At the HSE06 level, La on Zr's site next to N on O's site in ZrSiO4 (I41/amd) (in its lowest form at each charge) (remark: the spin is unsure; the supercell may bias an open shell's anisotropy; not checked against measurements) shows a slope of the formation energy with tensile biaxial strain in the (001) plane (charge 0) of -378 meV/%, a slope of the formation energy with tensile strain under uniaxial stress along [100] (charge 0, minimum over orientations) of -211 meV/% and a slope of the formation energy with tensile strain under uniaxial stress along [100] (charge 0, maximum over orientations) of -150 meV/%.